Computed values

crystal & symmetry & system & functional & remark & result \\
\hline
In2GaTe2Se & Immm & +1.5% uniaxial strain along [010] & r²SCAN & - & length of lattice vector a 4.205 Å; lattice parameter b 6.200 Å; c-axis lattice parameter 12.57 Å; crystal density 6.420 g/cm^3; mean nearest-neighbour distance 2.916 Å; minimum distance from Ga to its nearest neighbors 2.942 Å \\
LuYO3 & P3m1 & - & LDA & without LO-TO splitting & highest Γ-point phonon frequency 542 cm^-1 \\
hexagonal YBe$_2$N$_2$Cl & P$\bar{6}$m2, No. 187 & - & MS2 & - & heat of formation -1.04 eV/atom \\
Ga5As3Sb2 & R3m & +2.4% biaxial strain in the (11-20) plane & GGA-PBEsol & - & energy difference ΔE with respect to the unstrained lattice 10.00 meV atom⁻¹; ⟨σ$_∥$⟩ (tension positive) 2.804 GPa \\
cubic SnZrSr$_2$O$_6$ & Fm$\bar{3}$m, No. 225 & - & GGA-PBEsol & without LO-TO splitting & highest Γ-point phonon frequency 828 cm^-1 \\
trigonal Al$_2$InScO$_6$ & P$\bar{3}$m1, No. 164 & - & GGA-PBE & without LO-TO splitting & highest Γ-point phonon frequency 752 cm^-1 \\
orthorhombic Ni$_5$Co$_2$ & Immm, No. 71 & - & GGA-PBEsol & - & atomic volume 10.4 Å³ per atom \\
GaSc3O6 & R-3 & at 6 GPa & LDA & - & calculated VBM–CBM gap 4.15 eV \\